Calculated properties

According to r2SCAN+rVV10, WAg₂Se₄ in #121 has a layer electron affinity of 3.99 eV, a layer thickness between outermost nuclei of 2.98 Å, a layer strain when freed of -0.3 %, a layer spacing in the crystal of 5.19 Å and a shortest contact between layers of 3.74 Å.